Simulation summary

| Crystal | Space group | Case | Theory | Remark | Change in relaxed work of separation per Cr atom (bulk-to-surface segregation energy, negative if embrittling) [eV] | Relative change in relaxed work of separation with respect to the pure crystal [%] |
|---|---|---|---|---|---|---|
| Al | Fm-3m | (111) cleavage through a layer of substitutional Cr on Al sites, chromium sheet concentration 3.63/nm², equivalent to 1 in every 4 primitive planar cells, neutral supercell, split at an interlayer distance of 2.30 Å | RPBE on rescaled r²SCAN geometries | the same calculation in r2SCAN missed its lab check | 0.23 | 8.5 |